Calculated properties

La$_3$Ni$_2$IrZn$_3$ [P-6, No. 174] | r2SCAN | mean atomic volume 20.2 Å^3/atom
Ca2AgBiS4 [P2/m] | PET-OMAD-S (machine-learned potential) | mean atomic volume 22.1 Å^3/atom